Ca2RhCuGa (Imm2), at 2 GPa by OFR2 → electronic DOS in a window of about ±0.2 eV centered on the Fermi energy 0.496 states/eV per atom
L12 MnNi3 (Pm-3m), -1% uniaxial strain along [110] by rVV10+SOC → electronic DOS in a window of about ±0.2 eV centered on the Fermi energy 1.068 states/eV per atom, maximum local spin moment 3.097 Bohr magnetons, maximum on-site orbital magnetic moment (absolute value) 0.024 Bohr magnetons; vs expt.: unstrained MnNi3 (Pm-3m): ordered moment 3.2 μB (for Mn, ordered alloy)
MoNb2Pt (Fm-3m) by AM05 → electronic DOS in a window of about ±0.2 eV centered on the Fermi energy 1.224 states/eV per atom, mean carrier speed at the Fermi energy 3.490 10⁵ m/s
InNi3Sn2 (P6/mmm), -1.5% biaxial strain parallel to (0001) by DFT-LDA → electronic DOS in a window of about ±0.2 eV centered on the Fermi energy 0.379 states/eV per atom
C4HfSi2V (P3m1) by DFT-LDA → electronic DOS in a window of about ±0.2 eV centered on the Fermi energy 0.292 states/eV per atom
HfNZr2 (Immm) by HISS → electronic DOS in a window of about ±0.2 eV centered on the Fermi energy 0.351 states/eV per atom, mean carrier speed at the Fermi energy 5.001 10⁵ m/s
TiCu2Al (Fm-3m) by optB88-vdW → electronic DOS in a window of about ±0.2 eV centered on the Fermi energy 0.454 states/eV per atom, mean carrier speed at the Fermi energy 4.664 10⁵ m/s
Ag2BLi6 (Fm-3m) by DFT (PBEsol) → electronic DOS in a window of about ±0.2 eV centered on the Fermi energy 0.409 states/eV per atom